According to r²SCAN, the B-N pair (interstitial B and interstitial N) in Al [Fm-3m] (108-site supercell, 3.27 Å apart, sharing 1 host neighbour, B beside 6 Al, N beside 4 Al) (remark: not checked against measurements) has a binding energy (positive if they attract) of 0.278 eV. According to r²SCAN+rVV10, 1T-SnS₂ monolayer, free-standing, with adjacent upper-face and lower-face S vacancies at minimum separation and one Cu atom (remark: this method missed its lab check) has a binding energy (at its deepest site, against the free atom, positive if bound) of 3.42 eV, an energy relative to the free atom (at the transition state for passing through) of -2.43 eV, an energy relative to bulk Cu (at its deepest site) of 0.72 eV, an energy relative to bulk Cu (at the transition state for passing through) of 1.70 eV, an energy relative to an adatom on the pristine sheet (at its deepest site) of -0.25 eV and an energy relative to an adatom on the pristine sheet (at the transition state for passing through) of 0.73 eV.